First-principles data

At the r2SCAN+rVV10 level, initially clean Cu2O(111) with 2.4 adsorbed HBr molecules per nm² (1.24 nm² slab cell) (remark: a rebuilt layer, which a real surface needn't reach; from a provisional projection) shows an average ICOHP of the intact Cu–Cu back bonds before surface modification, for a lifted surface Cu that binds 2 added Br of -0.75 eV and a modified-surface mean ICOHP for the intact backbonds to Cu at a lifted surface Cu atom that binds 2 of the introduced Br atoms of -0.06 eV.